DFT results

According to r²SCAN on r²SCAN+rVV10 geometries, a surface O atom (bonded to 3 Hf, and to Si of the adsorbate; 1.4 Å below the adsorbate-free surface's top heavy atom) beside the adsorbed product of the step O-H* + SiH3(NSi2H6) → O-SiH3* + disilazane on hydroxylated (-111) surface of monoclinic HfO<sub>2</sub> with 2.3 terminal and 2.3 bridging OH groups per nm² (0.76 nm⁻² coverage) (remark: the product may have lower forms) has a ground-state Bader charge of O of -1.50 e and a net Bader charge of the core-ionized oxygen atom, core-hole charge included of -0.91 e.